{"formula": "C₉₆H₅₄ model of a-C:H at 36 at% H", "case": "reaction C=C + NH3 → C(NH2)-CH of one molecule with one C=C bond, at one 1.34 Å bond picked as typical, with the attacked C bonded to 1 H and 2 C, and the double bond's other C to 3 C at angles of 117° and 126° to the bond, in the product", "xc": "r²SCAN+rVV10", "remark": "the glass is a bond-switching model", "distance from the attacked C to the double bond's other C [Å]": 1.53, "r(C_attacked–N_molecule) [Å]": 1.43, "interatomic distance between the reacting molecule's N and the migrating H [Å]": 3.26, "distance from the double bond's other C to the transferred H [Å]": 1.08}